CaSiN2 in Cmce | r2SCANh | ΔE_f -1.39 eV/atom
AgZn2GaS4 in I-4 | r2SCAN+rVV10 | ΔE_f -0.78 eV/atom
BGdNi4 in P6/mmm | r²SCAN | ΔE_f -0.44 eV/atom
Cu8HfMg3 in P3m1 | r²SCAN | ΔE_f -0.14 eV/atom
Ca4MnO5 in I4/m | HSE06 | ΔE_f -2.76 eV/atom
barium chlorate in Fdd2 | r²SCAN | ΔE_f -0.87 eV/atom; vs measured: Ba(ClO3)2 (phase not stated): formation enthalpy = -181.7 kcal/mol (298 K)
AgGa2NaO4 in I-4 | r²SCAN | ΔE_f -1.69 eV/atom
GdO6RuSr2 in P21/c | r²SCAN | ΔE_f -2.70 eV/atom
FO4Sb3 in P2/c | r2SCAN+rVV10 | ΔE_f -1.62 eV/atom
Cu2SiTe3 in Cc | r2SCAN+rVV10 | ΔE_f -0.09 eV/atom
Bi6NbO12 in R-3 | r²SCAN | ΔE_f -1.54 eV/atom
SnTc2Ti3 in P-3m1 | PBEsol | ΔE_f -0.49 eV/atom
O20Sn9Ti in C2/m | r²SCAN | ΔE_f -2.00 eV/atom
Cl8MgNa6 Suzuki phase | r²SCAN | ΔE_f -2.12 eV/atom
AsRh4Si3 in Pm | r2SCAN+rVV10 | ΔE_f -0.78 eV/atom
BeCu2GeTe4 in I-4 | HSE06+D3 | ΔE_f -0.21 eV/atom
CuPtY in Pnma | r²SCAN | ΔE_f -0.88 eV/atom
NaO4V2 in Pmmn | r2SCAN+U | ΔE_f -2.40 eV/atom
MnRhGe in Ima2 | r²SCAN | ΔE_f -0.53 eV/atom
AgLi2P in P63/mmc | r²SCAN | ΔE_f -0.55 eV/atom
CaLa2O6Sn in R-3 | HSE06 | ΔE_f -2.90 eV/atom
Mn6PtRh in P4/mmm | r²SCAN | ΔE_f -0.39 eV/atom
LiV4O5F7 in P1 | r2SCAN+U | ΔE_f -2.78 eV/atom
YPtSb in F-43m | PBEsol | ΔE_f -1.23 eV/atom
Be2Te3Zn in Imm2 | HSE06+D3 | ΔE_f -0.47 eV/atom
Ag2HgSiTeS3 in Cm | r2SCAN+rVV10 | ΔE_f -0.32 eV/atom
monoclinic diarsenic tritelluride | r2SCAN+rVV10 | ΔE_f -0.01 eV/atom; vs measured: formation enthalpy = -9 kcal/mol, or -0.078 eV/atom (298 K)
Al2BaTe4 in P4/nbm | r²SCAN | ΔE_f -1.08 eV/atom
HgCd3Te4 in I-42m | r2SCAN+rVV10 | ΔE_f -0.42 eV/atom
Cl2HoI in C2/m | r2SCAN+rVV10 | ΔE_f -2.32 eV/atom
Ag2HgS3SeSn in Cm | r²SCAN | ΔE_f -0.30 eV/atom
Mg3O4V in P2/c | r2SCAN+U | ΔE_f -2.81 eV/atom